Simulation summary

Compound & Space group & Case & Method & Remark & Conduction-band effective mass [m₀] & lab value \\
\hline
CdTe & - & - & revTPSS & - & 0.07 & electron mass = 0.096 m_e (zincblende, 298 K) \\
ordered Ge0.5Si0.5C & No. 115 & - & mBJ+SOC & - & 0.33 & - \\
AlBP2 & No. 115 & at the lattice parameters of GaBP2 & PBE & - & 0.40 & - \\
cubic Li3Sb & - & shear strain of +5.4% between the [001] and [110] directions & PBEsol & doubtful: differences from other cells or methods may come from unequal k-meshes, smearings or other settings & 0.36 & - \\
beta-SiC & - & ε_[110] = +1.6%, uniaxial & rSCAN & doubtful: differences from other cells or methods may come from unequal k-meshes, smearings or other settings & 0.30 & unstrained SiC (zincblende, F-43m): electron mass = 0.31 m_e \\
ZnSe & - & +0.75% (001) biaxial strain & PBEsol & - & 0.09 & unstrained ZnSe (cubic, F-43m): electron mass = 0.17 m_e \\
defect chalcopyrite CdIn2Se4 & I-4 & - & r2SCAN & - & 0.14 & CdIn2Se4 (α, P-42m): electron mass = 0.15 m_e (300 K, thermoelectric power) \\
reidite (ZrSiO4) & No. 88 & - & PBE & doubtful & 3.74 & - \\
Mg3S2Se & No. 119 & - & PBEsol & - & 0.23 & - \\
In2AlN3 & No. 44 & at the lattice parameters of Ga2AlN3 & r2SCAN+D4 & - & 0.21 & - \\
AlN & - & ε_[1-100] = +3%, uniaxial & LDA & - & 0.30 & - \\
Ca2SeS & P4/mmm & - & PBEsol & - & 0.38 & - \\
cubic Li2S & - & - & AM05 & - & 0.40 & - \\
cristobalite-type BPO4 & I-4 & +1.5% biaxial strain in the (001) plane, other dimensions held & PBEsol & - & 0.58 & - \\
AlSb & - & shear strain of +5.4% between the [001] and [110] directions & PW91 & - & 0.17 & unstrained AlSb (F-43m): electron mass = 0.3 m_e (optical) \\
delafossite AgInO2 & - & -0.5% (0001) biaxial strain & PBE & doubtful: the gap is so narrow that the bands may be inverted & 0.27 & - \\